DFT results

InScAl2Sb4 (I-4) by HISS -> conduction-band effective mass 0.34 m0
Zn₂CdSTe₂ (I4̄m2) by DFT-r2SCAN -> conduction-band effective mass 0.12 m0
CuAg₂PS₄ (I4̄) by DFT-PBEsol -> conduction-band effective mass 0.19 m0
CdAlAsS (R3m) by DFT-PBEsol -> conduction-band effective mass 0.12 m0
B₇N₅P₂ (I4̄m2) by TASK -> conduction-band effective mass 0.89 m0
ordered In₀.₂₅Ga₀.₇₅Sb (Pmm2) by mBJ -> conduction-band effective mass 0.04 m0
Li₂Mg₂SbBi (P4mm) by DFT-r2SCAN -> conduction-band effective mass 0.74 m0
Bi₃K₃TeS₂Se₃ (Cm) by LMBJ -> conduction-band effective mass 0.29 m0
InGaB2N4 (I-42m) by DFT-r2SCAN -> conduction-band effective mass 0.28 m0
B₄PBiSb₂ (R3m) by rSCAN -> conduction-band effective mass 0.23 m0
CsCaH2F (P4/mmm) by optB88-vdW -> conduction-band effective mass 0.47 m0
CdNaI₃ (C2/m) by r²SCAN+D3(BJ) -> conduction-band effective mass 0.37 m0
AgBSiO4 (I-4) by DFT-r2SCAN -> conduction-band effective mass 0.50 m0
TaLiSe₂ (P6̄m2) by DFT-HSE06 -> conduction-band effective mass 0.53 m0
ordered LiMg₀.₅Zn₀.₅As (P4̄m2) by DFT-PBEsol -> conduction-band effective mass 0.51 m0
ordered Li₀.₅Na₀.₅NbO₃ (Pmm2) by SG4 (remark: doubtful) -> conduction-band effective mass 0.47 m0
ordered Zn₀.₇₅Hg₀.₂₅S₀.₇₅Se₀.₂₅ (Amm2) by DFT-PBEsol -> conduction-band effective mass 0.10 m0
RbMgZnBO3Br2 (R3) by LDA+U -> conduction-band effective mass 0.41 m0
In4AlP4As (I-4m2) by DFT-HSE06 -> conduction-band effective mass 0.10 m0
CdBa₂SeO₆ (Fm3̄m) by DFT-HSE06 -> conduction-band effective mass 0.24 m0
RbCdIrI2Br2Cl2 (P1) by BEEF-vdW -> conduction-band effective mass 1.43 m0
AgBa₂LiP₂ (P6̄m2) by OFR2 -> conduction-band effective mass 0.45 m0
Sc2InAl2N5 (R-3m) by DFT-r2SCAN -> conduction-band effective mass 0.46 m0
SrBaNaO₆I (R3) by DFT-PBEsol -> conduction-band effective mass 0.63 m0